DFT results

Formula & Case & Method & Remark & Result \\
\hline
α-cristobalite SiO2(101) surface with 4.9 single silanol groups per nm² & those unreacted O-H bonds that were held in place (5 per cell) around the step O-H* + Ru(EtCp)(dmpd) → O-Ru(EtCp)* + Hdmpd (dmpd = 2,4-dimethylpentadienyl), 1.6 nm² cell & finite-field PBEsol & not checked against measurements; each bond is taken as a local mode & total IR absorption intensity of these bonds' stretches in the step's initial state (E-field along the surface normal) 35 km/mol \\
Ge(100)-(2×1), with one OH and one H on each dimer, and every OH on the same side of the row & those unreacted Ge-H bonds that were held in place (3 per cell) around the step O-H* + MoO2Cl2 → O-MoO2Cl* + HCl, 1.3 nm² cell & finite-field PBEsol & not checked against measurements; the product may have lower forms; each bond is taken as a local mode & total IR intensity of their stretching modes after the reaction step (electric field normal to the surface) 36 km/mol \\